{"compound": "Zr diffusion along the Σ5 (210)[001] symmetric tilt grain boundary in fcc Rh", "method": "RPBE", "remark": "the same calculation in r2SCAN missed its lab check", "E_segr vs the solute in its ground-state site in bulk Rh (<0 = bound) [eV]": -0.57}